Calculated properties

Q: What does r2SCAN+rVV10 on rescaled r2SCAN geometries give for one phosphorus atom captured by a single vacancy in copper (space group Fm-3m) (vacancies in thermal equilibrium, P2 partial pressure of 1 bar, neglecting compound formation) (remark: not checked against measurements; beyond the dilute limit, so only a formal value)?
A: The log10 of the phosphorus solubility (atoms per host atom) at 100 °C is 10.4, the log10 of the phosphorus solubility (atoms per host atom) at 400 °C is 4.0 and the log10 of the phosphorus solubility (atoms per host atom) at 800 °C is 1.1.

Q: What does RPBE on rescaled r2SCAN geometries give for interstitial P in Mo (space group Im-3m) (under 1 bar each of PH3 and H2, if no compound forms) (remark: not checked against measurements)?
A: The log10 of the phosphorus solubility (atoms per host atom) at 100 °C is -49.9, the log10 of the phosphorus solubility (atoms per host atom) at 400 °C is -27.3 and the log10 of the phosphorus solubility (atoms per host atom) at 800 °C is -16.7.